Calculated properties

gaseous GeH2FCl, name: chlorofluorogermane / G0W0@ωB97X-D3(BJ)//ωB97X-D3(BJ) (remark: not checked against measurements) / IE of occupied level 9, numbered from the top with degenerate levels merged: 25.4 eV / IE of occupied level 10, numbered from the top with degenerate levels merged: 36.3 eV